DFT results

a shorted capacitor of polar (Pca21) Hf0.5Zr0.5O2 (001) between O-ended IrO2(100) electrodes, 8 cation planes thick, ordered alloy, rutile IrO2 strained to fit the film, abrupt single-domain model, polarization counted from cubic fluorite, with 1 O removed for each outermost cation at its top interface, polarized toward the top interface; r2SCAN+rVV10 (remark: not checked against measurements; some inner layers became tetragonal or distorted; an electrode reconstructed; the reference film became distorted at an interface); change in the top electron barrier on going from the stoichiometric to the off-stoichiometric interface -0.13 eV
(001)-oriented polar orthorhombic HfO2 (space group Pca2_1) between short-circuited (110)-oriented molybdenum electrodes, d = 8 cation planes, bcc Mo electrodes pseudomorphically strained to the film, abrupt single-domain model, fluorite-referenced polarization (cubic reference), per top-interface outermost cation −1/2 O, +1/2 N, polarization facing the top interface; TASK on r2SCAN+rVV10 geometries (remark: not checked against measurements); change in the top electron barrier on going from the stoichiometric to the off-stoichiometric interface -0.95 eV
a shorted capacitor of wurtzite AlN (0001) between Pt(111) electrodes, 8 cation planes thick, fcc Pt strained to fit the film, abrupt single-domain model, with 2/3 N added for each outermost cation at its top interface, polarized away from the top interface; PBEsol on r2SCAN+rVV10 geometries (remark: not checked against measurements; an electrode reconstructed; an electrode reconstructed in the reference capacitor); change in the top electron barrier on going from the stoichiometric to the off-stoichiometric interface 0.31 eV
a shorted capacitor of polar (Pca21) Hf0.5Zr0.5O2 (001) between N-ended TiN(111) electrodes, 8 cation planes thick, ordered alloy, rock-salt TiN strained to fit the film, abrupt single-domain model, polarization counted from cubic fluorite, with 1/2 O removed for each outermost cation at its top interface, polarized away from the top interface; LDA on r2SCAN+rVV10 geometries (remark: not checked against measurements; an electrode reconstructed in the reference capacitor); change in the top electron barrier on going from the stoichiometric to the off-stoichiometric interface -0.23 eV
(001)-oriented polar orthorhombic Hf0.5Zr0.5O2 (space group Pca2_1) between short-circuited (110)-oriented tungsten electrodes, 8 cation monolayers, ordered alloy, bcc W adapted to the film's in-plane lattice, sharp single-domain model, polarization taken relative to cubic fluorite, top interface with all outermost cations substituted by Ta and 1/2 additional O per outermost cation, polarization pointing from the top interface toward the bottom; RPBE on r2SCAN+rVV10 geometries (remark: not checked against measurements); change in the top electron barrier on going from the stoichiometric to the off-stoichiometric interface 0.43 eV
a shorted capacitor of polar (Pca21) Hf0.5Zr0.5O2 (001) between Mo(110) electrodes, 8 cation planes thick, ordered alloy, bcc Mo strained to fit the film, abrupt single-domain model, polarization counted from cubic fluorite, with Ta in place of all the outermost cations and 1/2 O added for each outermost cation at its top interface, polarized away from the top interface; TASK on r2SCAN+rVV10 geometries (remark: not checked against measurements); change in the top electron barrier on going from the stoichiometric to the off-stoichiometric interface 0.60 eV
(001)-oriented polar orthorhombic ZrO2 (space group Pca2_1) between short-circuited (110)-oriented molybdenum electrodes, 8 cation planes thick, bcc Mo strained to fit the film, abrupt single-domain model, polarization counted from cubic fluorite, with 1/2 O added and 1/2 H added for each outermost cation at its top interface, polarized away from the top interface; TASK on r2SCAN+rVV10 geometries (remark: not checked against measurements); change in the top electron barrier on going from the stoichiometric to the off-stoichiometric interface -0.15 eV
short-circuited TiN(111)/Al0.67Sc0.33N(0001)/TiN(111) capacitor with a wurtzite film and Ti-terminated electrodes, 8 cation planes thick, ordered alloy with zigzag chains of the rarer cation, rock-salt TiN strained to fit the film, abrupt single-domain model, with 1 N removed and 1 O added for each outermost cation at its top interface, polarized away from the top interface; TASK on r2SCAN+rVV10 geometries (remark: not checked against measurements; the electrode is strained by up to 5.6%); change in the top electron barrier on going from the stoichiometric to the off-stoichiometric interface 0.40 eV
a shorted capacitor of polar (Pca21) Hf0.5Zr0.5O2 (001) between Ta-ended TaN(111) electrodes, 8 cation planes thick, ordered alloy, rock-salt TaN strained to fit the film, abrupt single-domain model, polarization counted from cubic fluorite, with 1/2 O added for each outermost cation at its top interface, polarized toward the top interface; LDA on r2SCAN+rVV10 geometries (remark: not checked against measurements; an electrode reconstructed; an electrode reconstructed in the reference capacitor); change in the top electron barrier on going from the stoichiometric to the off-stoichiometric interface -0.66 eV